## zinc-blende BN, B$_{\mathrm{i}}$ defect, global-minimum configuration found for each charge state
HSE06 results
remark: not checked against measurements
trace of the relaxation volume tensor for q = +3, E$_F$ at the VBM: 7.9 Å^3
charge-state +3 relaxation volume, Fermi level pinned to the conduction band edge: 9.5 Å^3
biaxial strain coefficient of the formation energy ((001) plane, tensile strain positive) in charge state +3, Fermi energy at the valence-band maximum: -311 meV/%
strain derivative of the defect formation energy under uniaxial tension along [110], charge state +3, Fermi level at the VBM: -157 meV/%

## monoclinic Ga$_2$O$_3$, (Ti$_{\mathrm{Ga}}$ + N$_{\mathrm{O}}$) complex, global-minimum configuration found for each charge state
HSE06 results
remark: the pair may not be bound; not checked against measurements
trace of the relaxation volume tensor for q = +1, E$_F$ at the VBM: 3.4 Å^3
charge-state +1 relaxation volume, Fermi level pinned to the conduction band edge: 10.8 Å^3

## Cu in Fm-3m, Li on Cu's site
r2SCAN results
remark: the same calculation in PBEsol missed its lab check
Ω$_{rel}$: 0.4 Å^3
strain derivative of the formation energy under tensile biaxial strain in the (111) plane: -5 meV/%
formation energy change per unit tensile strain under [100] uniaxial stress: -1 meV/%

## α-Ge, H$_{\mathrm{i}}$ defect, at the global minimum of its migration energy profile
r2SCAN results
remark: this method missed its lab check
trace of the relaxation volume tensor for q = -1, E$_F$ at the VBM: 4.5 Å^3
charge-state -1 relaxation volume, Fermi level pinned to the conduction band edge: -2.9 Å^3